{"compound": "tetragonal (P42/nmc) HfO2 with Y on 6.25% of the cation sites and compensating vacancies on 1.56% of the O sites", "system": "clamped to the polar phase's (001) plane at -2% biaxial strain, in its own lowest orientation, one quasi-random Hf30Y2O63 cell", "method": "LDA", "remark": "the same calculation in r2SCAN+rVV10 missed its lab check", "average low-frequency dielectric constant at constant strain": 34.8, "static ε^S33 in the film frame, with the fourfold axis in the film plane": 41.0, "ε_min^S (static, smallest principal value)": 21.6, "intermediate principal static dielectric constant (strain-clamped)": 37.3, "highest principal static k value at fixed strain": 45.6}
{"compound": "gas-phase dissociative electron attachment e⁻ + GeMe2F2 → GeMe2F + F⁻", "method": "B2GP-PLYP-D3(BJ)//ωB97X-D3(BJ)", "remark": "not checked against measurements", "0 K thermochemical threshold energy [eV]": 2.37}
{"compound": "gas-phase ligand exchange between GeH4 and AlCl3 to form GeH3Cl and AlHCl2", "method": "ωB97X-D3(BJ)", "entropy of activation at 298 K and 1 bar (singlet pathway, from separated reactants) [J/(mol K)]": -127.3, "zero-point energy correction to the activation enthalpy from separated reactants (singlet pathway) [kJ/mol]": 5.3}
{"compound": "gaseous InEt2⁺", "system": "singlet, cation of: diethylindium", "method": "ωB97X-D3(BJ)", "In–C distance (center to ligand) [Å]": 2.104, "∠C–In–C [degrees]": 180}
{"compound": "one F dopant at a first-layer Ru lattice site of the Ru(10-10) slab", "system": "F moves off-site on relaxation", "method": "RPBE on rescaled rev-vdW-DF2 geometries", "remark": "the same calculation in rev-vdW-DF2 missed its lab check on pure metals", "substitution energy of F for Ru (F referenced to gas-phase HF minus ½ H2, Ru to solid Ru) [eV]": 0.57, "solute segregation energy (zero at the corresponding site 4.6 Å deep, negative where this site is more stable) [eV]": -4.07}
{"compound": "N_Al in RuAl(110) (Al/Ru-terminated, site depth 2.1 Å)", "system": "N moves off-site on relaxation", "method": "r2SCAN+rVV10 on rescaled rev-vdW-DF2 geometries", "remark": "the same calculation in rev-vdW-DF2 missed its lab check on pure metals; the slab may have a lower magnetic state; metastable, as a structure with a displaced host atom lies over 1 eV lower", "ΔE_sub (N from NH3(g) − 3/2 H2(g), Al to Al(s)) [eV]": 4.72, "solute segregation energy (zero at the corresponding site 4.2 Å deep, negative where this site is more stable) [eV]": -0.11}
{"compound": "SiI3N(C(CH3)(NCH(CH3)2))(CH(CH3)2)* → SiI2N(C(CH3)(NCH(CH3)2))(CH(CH3)2)* + I* on Si-terminated CoSi2(111)", "method": "r2SCAN+rVV10//rev-vdW-DF2", "remark": "not checked against measurements; a lower, chelated state may have been missed", "reaction energy with each species adsorbed separately [eV]": -2.53}
{"compound": "dissociative attachment process e + CHF2Cl → Cl + CHF2⁻ in the gas phase", "method": "ωB97M-V//ωB97X-D3(BJ)", "remark": "not checked against measurements", "0 K thermochemical threshold energy [eV]": 2.96}
{"compound": "gaseous CrF3⁻", "system": "quintet, anion of: chromium trifluoride", "method": "ωB97X-D3(BJ)", "center-to-ligand d_min(Cr–F) [Å]": 1.871, "longest centre–ligand distance r_max(Cr–F) [Å]": 1.905, "min ∠F-Cr-F [degrees]": 110, "θ_max(F–Cr–F) [degrees]": 140}
{"compound": "gas-phase reaction Ca(allyl)2 → Ca(allyl) + allyl", "method": "ωB97M(2)//PBE0-D3(BJ)", "remark": "not checked against measurements", "DH_298 (bond dissociation enthalpy) [kJ/mol]": 241.1}
{"compound": "bare C54-TiSi2(001)", "system": "surface Ti atom (bonded to 2 H and 8 Si, and to Si of the adsorbate; 0.1 Å above the adsorbate-free surface's top heavy atom) beside reacted trisilylamine (split into H8NSi3 (on Si and Ti) and H (on Si and Ti)), coverage 0.64 per nm²", "method": "RPBE ΔSCF on r2SCAN+rVV10 geometries", "remark": "its lab check passed, but had no case like this; the thin slab distorts; the surface is metastable, as it has a lower form; its calibration, in a metal, may not carry over; other products may be lower", "BE(Ti 2p3/2) relative to the Fermi edge with single-line experimental calibration [eV]": 454.01}
{"compound": "gas-phase dissociation InMe2(OiPr)⁻ → InMe2⁻ + OiPr", "method": "ωB97M-V//ωB97X-D3(BJ)", "remark": "not checked against measurements", "dissociation energy at 0 K [eV]": 2.75}